First-principles data

We ran a tunnelling model on HSE06+SOC on the antimony dopant replacing silicon at site 1 of atomic plane 2 (coordinated by 4 Si) at the interface between silicon and amorphous Co₀.₅₀Si₀.₅₀, sample 4 and found that its log₁₀ of the contact resistance-area product in Ω·cm² is -9.10.